hybrid DFT (HSE06) run on Mg3WN4 [Pmn21] finished: HSE06 Fermi surface complexity factor for electrons = 1.8, HSE06 electron effective mass along the lightest direction = 1.14 m_0, HSE06 electron effective mass along the heaviest direction = 2.86 m_0, min[E_CB2(k) − E_CB1(k)] for k near the CBM (HSE06) = 0.10 eV, assured electron complexity factor (HSE06) = 1.4, assured DOS mass md* for electrons from HSE06 = 2.46 m_0
DFT (r2SCAN) run on V6GaGe [Pm-3] finished: crystallographic density Dx = 6.86 g/cm3, decomposition energy (negative if stable) = 25 meV per atom, cohesive energy = 4.65 eV atom⁻¹, N(EF) = 1.18 per eV per atom
DFT (r2SCAN) run on B20 RuGe [P213] finished: ΔHf = -0.3 eV atom⁻¹
DFT (r2SCAN) run on TbMn4Al8 [I4/mmm], (001) surface finished: γ_surf = 1.7 J/m2
DFT (r2SCAN) run on Y2Pt3In5 [Cmc21] finished: average volume per atom = 22 A^3/atom
revTPSS run on Cu23Ag17 [P1] finished: crystallographic density Dx = 10.02 g/cm3, N(EF) = 0.29 per eV per atom
DFT (r2SCAN) run on LaCu3Si2 [P6/mmm] finished: shear elastic modulus = 59 GPa, Young's modulus E = 150 GPa
r2SCAN+rVV10 run on ThSiTe [I4/mmm] finished: ΔHf = -1.0 eV atom⁻¹